{"compound": "single HCl molecule on a suspended h-BN monolayer with a two-ring decavacancy whose 8 edge atoms are each saturated by a single H", "system": "the relaxed defect's two sides differ, and one is called the upper, in its physisorption well on the upper side on the way in", "method": "r2SCAN+rVV10", "height of its centre of mass above the sheet's mid-plane [Å]": 2.55, "lateral distance of its centre of mass from the defect's centre [Å]": 1.91, "angle between the line from the molecule's Cl to its H and the normal that points away from the sheet [degrees]": 142, "Bader charge of the molecule [e]": -0.05, "shortest distance from the molecule's H to the sheet's N [Å]": 2.01, "Cl-H bond length in the molecule [Å]": 1.302}